First-principles data

Q: What does r2SCAN on HSE06 geometries give for a tin-for-phosphorus substitution in cubic gallium phosphide (charge 0, spin 1/2, about C1 symmetry, nucleus: Sn with 4 Ga at 2.52 to 2.66 Å, part of the defect and with the most spin)?
A: The net unpaired spin inside the atomic Voronoi polyhedron is 0.260 electrons.

Q: What does r2SCAN+rVV10 give for the reaction NH2* + aniline → NHPh* + NH3 (surface group's replacement) on β-Si₃N₄(0001) terminated with 6.0 NH₂ and 6.0 NH groups per nm² (A_cell = 1.50 nm²) (remark: not checked against measurements)?
A: The energy barrier relative to the adsorbed reactants is 2.09 eV, the ETS relative to the separated reactants is 1.49 eV, the reverse barrier height measured from the adsorbed product state is 1.60 eV and the largest energy rise from any state to any later state along the reaction coordinate, including product desorption is 2.09 eV.

Q: What does r2SCAN on r2SCAN+rVV10 geometries give for the reaction Si-H + H2 → Si-H + H2 of one molecule with one Si-H bond in silicon-rich hydrogenated amorphous silicon nitride (SiN:H) with 13% H (modelled as Si52N56H16) (at one 1.48 Å bond picked as typical, with the attacked Si bonded to 1 H and 3 N, and the leaving H to 1 Si) (remark: the same calculation in r2SCAN+rVV10 missed its lab check on reaction energies; the glass is a bond-switching model; an exchange, so it measures only a rearrangement of the glass)?
A: The reaction energy ΔE (from the isolated molecule and bare glass, byproduct released as gas, negative if favorable) is 0.00 eV.

Task: estimate the LAK on r2SCAN geometries result for a Zn atom (bonded to 5 O; to 4 O without the defect; 2.51 Å from the defect) at interstitial H (charge -1; as a hydroxyl; nearest metals Zn at 2.5 Å, Zn at 2.5 Å, In at 2.6 Å, In at 2.9 Å and In at 3.1 Å) in amorphous In-Zn oxide (In:Zn = 1:1) (remark: such values missed their lab check; a learned potential made the glass; it may ionize in a larger cell; metals trap two of the electrons, and in HSE06 such forms are almost never as stable as charge +1; includes a lasting rearrangement of the glass).
Answer: QCC C_Q for Zn-67 -19.3 MHz

Q: What does rev-vdW-DF2//r2SCAN+rVV10 give for the reaction Zr* + F* + H2O(g) → Zr(OH)* + HF(g) at a top Zr atom (originally bonded to 6 F; already out on the surface, 6.4 Å from its lattice site) on fluorinated monoclinic ZrO2(-111), with 18.0 F per nm² (in a rebuilt form of the surface, 1.33 nm² cell) (remark: not checked against measurements; includes a rearrangement of the surface; the surface has many rebuilt forms, and lower ones may exist; the surface is metastable, as it has a lower form)?
A: The ligand uptake energy (negative = exothermic) is 0.63 eV.

Task: estimate the rev-vdW-DF2 result for an ordered monolayer of the alcohol C18H38O (R-OH → RO* + ½ H2, R = octadecyl) on clean gold (111) surface (surface density 5.49 molecules per nm², 2 in each cell) (remark: this kind of calculation missed its lab check; without the herringbone reconstruction).
Answer: monolayer thickness (top atom of the uncoated surface to top atom of the molecules, excluding H) 22.9 Å

Q: What does r2SCAN ΔSCF give for a silver-for-titanium substitution in tetragonal strontium titanate (space group I4/mcm, no. 140) (charge +1, atom: O with 1 Ag at 1.98 Å, 1 Ti at 2.01 Å and 4 Sr at 2.61 to 2.94 Å, 2.0 Å from the defect) (remark: such values missed their lab check; metastable, as the same atoms form a lower defect)?
A: The initial-state term of ΔEB(O 1s) (defective minus perfect crystal, same site) is 0.68 eV.

Task: estimate the harmonic transition-state theory on optB88-vdW//rev-vdW-DF2 result for the elementary step Co(CO)₃(NO)* → Co(CO)₃* + NO* over the Al/Co termination of CoAl(110) after deposition of 14.3 Al atoms per nm² (slab cell with a surface area of 0.91 nm²) (remark: the same calculation in rev-vdW-DF2 missed its lab check on clean surfaces' barriers; the surface itself rearranges; only an estimate, as no saddle converged; may be too fast, as any rise to the separated fragments isn't counted).
Answer: log10 of the fraction of gas-phase collisions with the surface that lead to reaction at 300 °C 0.0

Q: What does r2SCAN meta-GGA give for brittle cleavage on a (111) plane containing an interstitial helium layer in rhodium (Rh) (space group Fm3̄m, no. 225) (Γ_He = 4.0 nm⁻² (1 per 4 primitive 2D cells), cell charge q = 0, cut between atomic planes spaced by 2.19 Å, post-cleavage state with He on the geometry-optimized surface) (remark: r2SCAN probably overstates the clean faces' magnetism; the guest has left the surface)?
A: The Bader charge on He is 0.00 e.

Task: estimate the optB88-vdW//rev-vdW-DF2 result for SiCl₄ on the Ni-terminated (100) surface of δ-Ni₂Si (axes b < a < c) bearing 15.3 Si atoms per nm² (slab cell with a surface area of 1.05 nm²) (remark: the same calculation in rev-vdW-DF2 missed its lab check on clean surfaces; it binds differently on the clean surface).
Answer: change in adsorption energy relative to the clean surface (positive = weaker binding) 0.39 eV

Task: estimate the r2SCAN+rVV10 result for the band of the N-C stretch of CH3 bonded to N (mixed with the N-C stretch of CH2 bonded to C and N; C-C stretch of CH3 bonded to C; the 2nd highest in wavenumber of 3 such; 2 modes per cell) at the reacting site after the step O-H* + Hf(NEtMe)4 → O-Hf(NEtMe)3* + HNEtMe on a-SiO₂ with 4.1 surface OH sites per nm² (1.5 nm² per periodic cell) (remark: one small patch, and a learned potential made the glass; the product may have lower forms).
Answer: mean bond distance of the stretching bonds 1.459 Å, Cartesian interatomic force constant along the bond 19.3 eV/Å² and fraction of the band's vibrational character from the assigned motion 36 %

Q: What does HSE06 ΔSCF on r2SCAN+rVV10 geometries give for a surface O atom (bonded to 2 Al, and to Al of the adsorbate; accepting an H bond from O; level with the adsorbate-free surface's top heavy atom) beside the adsorbed product of the step O-AlEt2* + O3 → O-AlEt(CH2CH2-OOOH)* (earlier: AlEt3 monomer binds at O-H and loses Et as C2H6) on hydroxylated α-Al₂O₃ (0001) facet with bridge-bonded OH at a surface concentration of 15.3/nm² (at a coverage of 0.73/nm²) (remark: its lab check passed, but had no case like this; the product may have lower forms)?
A: The EB(O 1s) (adsorbate-free surface E_vac = 0, calibrated to one experimental line) is 533.73 eV and the O 1s chemical shift referenced to the substrate's own O 1s line is -0.42 eV.

Q: What does DFT (PBEsol) give for a 6-atom Re cluster on Ir(111) (lowest form found, unreacted with the surface) (remark: the same calculation in r2SCAN+rVV10 missed its lab check)?
A: The binding energy per atom relative to isolated adatoms (positive = bound) is 1.13 eV, the ΔE for detaching one adatom to infinite separation on the surface is 1.58 eV, the formation energy per metal atom (reference: bulk metal) is 1.34 eV, the average binding energy per atom of the supported cluster, free-atom reference (positive = bound) is 7.44 eV, the energy cost of dividing into two surface-bound clusters with 4 and 2 atoms is 2.50 eV and the energy cost of dividing into two surface-bound clusters with 3 and 3 atoms is 1.98 eV.

Q: What does DFT-LDA give for polar orthorhombic (Pca21) HfO2 with La on 6.25% of the cation sites and Ta on 6.25% of the cation sites ((001) film at -2% biaxial strain, one quasi-random Hf28La2Ta2O64 cell, lowest unconstrained path found for polarization reversal in 32 formula units) (remark: not checked against measurements)?
A: The ΔEsw (switching barrier) is 33.8 meV per formula unit.

Task: estimate the DD-PBE0 on HSE06 geometries result for Li on Al's site next to Sc on Al's site in wurtzite AlN (space group P63mc) (charge -1, spin 1/2, about Cs symmetry, nucleus: N with 3 Al at 1.82 to 1.85 Å and 1 Li at 1.95 Å, 3.21 Å from the atom with the most spin, mean of 2 alike).
Answer: isotropic hyperfine parameter A_iso of ¹⁴N 4.30 MHz, axial part b of the ¹⁴N hyperfine interaction (A∥ = a_iso + 2b) 2.84 MHz and net unpaired spin inside the atomic Voronoi polyhedron 0.053 electrons

Task: estimate the RPBE on r2SCAN geometries result for the recoil ejection of Br from the surface of a-HfO₂, initially bare, after adding HBr at 7.5 nm⁻² (kick along the outward normal to the Br atom, which has no covalent bonds to the surface and lies 2.23 Å below the highest atom, 1.19 nm² cell at 0 K) (remark: not checked against measurements; it's an ion on the surface but leaves neutral, so this includes moving an electron; a learned potential made the glass).
Answer: neutral Br removal energy at frozen geometry 4.52 eV

Task: estimate the r2SCAN on HSE06 geometries result for a cadmium-for-gallium substitution neighboring a fluorine-for-nitrogen substitution in wurtzite gallium nitride (space group P6₃mc, no. 186) (charge 0, spin 1/2, about C1 symmetry, nucleus: Ga with 3 N at 1.94 to 1.96 Å, with the most spin) (remark: this charge is never the stable one; the isotropic part lacks core polarization; in a test radical the isotropic part was over 25% off the all-electron value).
Answer: Fermi contact term for ⁶⁹Ga 1668 MHz and anisotropic part (A∥ − a_iso)/2 of the ⁶⁹Ga hyperfine interaction 73.8 MHz

Task: estimate the HSE06 hybrid DFT result for a barium-for-gallium substitution in luzonite Ga₃AlAs₄ (space group P4̄3m, no. 215) (chemically ordered alloy).
Answer: shortest Ba–As separation, defect charge +1 2.92 Å, displacement of Ba from the lattice site in charge state +1 0.98 Å, shortest Ba–As separation, defect charge 0 2.94 Å, displacement of Ba from the lattice site in charge state 0 0.91 Å, shortest Ba–As separation, defect charge -1 2.97 Å and displacement of Ba from the lattice site in charge state -1 0.72 Å

Task: estimate the r2SCAN meta-GGA result for an O atom (bonded to 2 Ga; 2.94 Å from the defect) at an O vacancy (charge 0; the missing O was bonded to 1 In and 2 Ga; nearest metals Ga at 1.3 Å, Ga at 1.4 Å, In at 2.6 Å, Ga at 3.3 Å and In at 3.7 Å) in a-In-Ga-O (cation ratio In:Ga = 1:5) (remark: not checked against measurements; a learned potential made the glass; with the core hole its sign may differ).
Answer: initial-state O 1s core-level binding energy shift relative to the O average in the defect-free film -0.51 eV and O 1s binding energy shift in the initial-state approximation, relative to the same atom without the defect -0.15 eV

Task: estimate the r2SCAN meta-GGA result for an aluminum-for-lanthanum substitution in hexagonal lanthanum oxide (charge -1, Cs but nearly C3v symmetry, local vibrational mode: the 4th highest of 4, mainly a stretch of O-Al) (remark: its lab check passed, but had no case like this).
Answer: harmonic frequency 610 cm^-1 and harmonic wavenumber after ¹⁶O → ¹⁸O isotopic substitution of one oxygen atom 1.81 Å from the defect's aluminum 599 cm^-1

Q: What does r2SCAN meta-GGA give for an O atom (bonded to 4 In; 3.24 Å from the defect) at an O vacancy with one H 2.5 Å away (charge -1; as H on metal; the missing O was bonded to 3 In; the metals nearest to the vacant site are In at 1.6 Å, In at 1.9 Å, In at 2.2 Å, Ga at 3.2 Å and In at 3.5 Å) in a-In-Ga-O (cation ratio In:Ga = 1:1) (remark: not checked against measurements; a learned potential made the glass; metals trap two of the electrons, and in HSE06 such forms are almost never as stable as charge +1; without the cell's charged background, about 0.2 eV higher per unit of positive charge; with the core hole its sign may differ)?
A: The initial-state O 1s core-level binding energy shift relative to the O average in the defect-free film is 0.10 eV and the O 1s binding energy shift in the initial-state approximation, relative to the same atom without the defect is 0.04 eV.

Task: estimate the rev-vdW-DF2 on r2SCAN+rVV10 geometries result for the reaction Si-O + HF → Si-F + H-O of one molecule with one Si-O bond in amorphous phase of La₂Si₂O₇ (avg. over 3 typical bond sites) (remark: the same calculation in r2SCAN+rVV10 missed its lab check on reaction energies; a learned potential made the glass; the search is unsure in glasses with a metal; many such bonds gave no path; at some sites the attacked bond doesn't fully break).
Answer: ΔrE relative to the infinitely separated molecule and glass, negative if exoergic 0.33 eV

Task: estimate the r2SCAN on HSE06 geometries result for a manganese-for-silicon substitution in zinc-blende SiGe (an ordered alloy, charge -1, spin 2, about Cs symmetry, nucleus: Si with 4 Ge at 2.37 to 2.41 Å, 3.95 Å from the atom with the most spin, mean of 3 alike) (remark: may be spin-contaminated; the isotropic part lacks core polarization).
Answer: ²⁹Si a_iso -7.22 MHz and b(²⁹Si) (A∥ = a + 2b) -0.59 MHz

Q: What does rev-vdW-DF2 give for the reaction HCOOH* → CHOH* + O* on Mo(110) precovered with 6.2 O per nm² (1.12 nm² cell) (remark: this method missed its lab check on clean surfaces' barriers; the barrier may be too high, as the path starts above the reactants' lowest state)?
A: The transition-state energy relative to the adsorbed reactant is 0.45 eV.